DFT results

PBE+D3 gives the (110) surface of β-brass (CuZn) in Pm-3m (12.3 Å film) a work function of 4.6 eV.